F on O's site in amorphous In-Zn oxide (In:Zn = 1:5) (at an O site originally bonded to Zn at 2.02 Å, Zn at 2.04 Å, Zn at 2.05 Å, In at 2.30 Å) was studied in r²SCAN (remark: a learned potential made the glass; not checked against measurements; one site in one model), where its Fermi level, counted upwards from the conduction band minimum, at which the ion takes two electrons and parts into a neutral O vacancy and a distant ion (charge +1) equals 0.92 eV. fluorine substituting for oxygen in amorphous InGaZnO$_4$ with a low density of 5.53 g/cm³ (original O-site coordination: Ga, Zn and In at 1.86, 1.96 and 2.11 Å, respectively) was studied in HISS (remark: a learned potential made the glass; not checked against measurements; one site in one model), where its Fermi level, counted upwards from the conduction band minimum, at which the ion takes two electrons and parts into a neutral O vacancy and a distant ion (charge +1) equals 0.17 eV. the F dopant at the O site of amorphous In-Zn-O with cation ratio In:Zn = 1:2 (site: O, original first shell: 3 Zn at 1.92/1.99/2.08 Å + 1 In at 2.10 Å) was studied in r²SCAN (remark: a learned potential made the glass; not checked against measurements; one site in one model), where its Fermi level, counted upwards from the conduction band minimum, at which the ion takes two electrons and parts into a neutral O vacancy and a distant ion (charge +1) equals 0.75 eV. the F dopant at the O site of amorphous Ga-Zn-O with cation ratio Ga:Zn = 2:1 (O site, originally CN = 3 with r(O–Ga) = 1.83, 1.84 Å and r(O–Zn) = 2.02 Å) was studied in DD-PBE0 (remark: a learned potential made the glass; not checked against measurements; one site in one model), where its Fermi level, counted upwards from the conduction band minimum, at which the ion takes two electrons and parts into a neutral O vacancy and a distant ion (charge +1) equals -0.32 eV.